DFT results

When gaseous MoCp2(OMe)2 (name: bis(cyclopentadienyl)dimethoxomolybdenum) is calculated with ωB97X-D3(BJ), the θ(O–Mo–O) is 80 °.